* NaCaZnScSi4O12 (C2): r2SCAN meta-GGA distance to the next valence band 0.22 eV
* BaGaON (Pca2₁): r2SCAN meta-GGA electron density of states mass 3.2 m_e, effective density of conduction states at 300 K 1.5e+20 per cm³, distance to the next conduction band 0.23 eV, hole mass 0.89 m_e, hole density of states mass 1.4 m_e, effective density of valence states at 300 K 4.3e+19 per cm³
* HgCdS₂ (I4̄2d): r²SCAN+rVV10 electrons per atom (filled shells, Hg 5d) 10, band centre from the valence band top (filled shells, Hg 5d) -6.24 eV, electrons per atom (filled shells, Cd 4d) 10, band centre from the valence band top (filled shells, Cd 4d) -7.85 eV, electrons per atom (filled shells, S 3p) 5.1, band centre from the valence band top (filled shells, S 3p) -2.37 eV
* LaIrSn₂ (Immm): r2SCAN meta-GGA absorption of a small sphere in water (400 to 700 nm) 13 μm²/μm³, absorption of a small sphere in water (700 to 1350 nm) 6.9 μm²/μm³
* Nb₅Te₈ (P312): r²SCAN+rVV10 magnetic moment 0.0 μB per atom
* K₂Tl₂CdF₆ (C2/m): r2SCAN meta-GGA electron effective mass 0.69 electron masses
* Cu₂(PO₄)F (C2/c): r2SCAN meta-GGA field gradient Vzz (P) -1.52 ×10²¹ V/m², field gradient's asymmetry (P) 0.75, field gradient Vzz (F) 11.0 ×10²¹ V/m², field gradient's asymmetry (F) 0.07
* XeF₃ (P2₁/c): r²SCAN+rVV10 elastic constant (C46) 2.9 GPa
* CrNi₃As₄ (P2/m): r2SCAN meta-GGA magnetic moment 0.0 μB per atom
* Ag3Cl8 (C2/m): r²SCAN+rVV10 states at the Fermi level per eV per atom of its element (Ag 4d) 0.13, states at the Fermi level per eV per atom of its element (Cl 3p) 0.098
* C12H10CuN6O3 (P-1): r²SCAN+rVV10 nearest neighbours (O–H) 0.97 Å, nearest neighbours (C–H) 1.08 Å, nearest neighbours (N–N) 1.16 Å, nearest neighbours (C–O) 1.23 Å, nearest neighbours (C–N) 1.33 Å, nearest neighbours (Cu–N) 1.95 Å
* rhombohedral BFO: r²SCAN+U mean Bader charge (Bi) 1.95 e, mean Bader charge (Fe) 1.89 e, mean Bader charge (O) -1.28 e
* C₁₆H₂₀Br₆N₆O₂Re (P1̄): r²SCAN+rVV10 formation energy -0.2 eV per atom
* Ba₄SbSe₂Br (I4/mmm): r²SCAN+rVV10 hole mass (in the ab plane) 0.33 m_e, hole mass (along c) 0.99 m_e
* KHg₂SeBr₈ (P1̄): r²SCAN+rVV10 shifted to the HSE06 gap theoretical onset above band gap 0.15 eV, onset of direct absorption at 10 per μm 1.42 eV, direct absorption at 589 nm 4.0 per μm, efficiency of an ideal solar cell 0.5 μm thick by direct absorption 21.4 %
* RuC₄O₄F₆ (P1̄): r²SCAN+rVV10 elastic constant (C45) 5.0 GPa, elastic constant (C46) 0.2 GPa, elastic constant (C56) -1.1 GPa